| Crystal | Space group | Theory | Computed band-gap energy [eV] |
|---|---|---|---|
| Cd3SiS | P3m1, trigonal | LDA | 0.00 |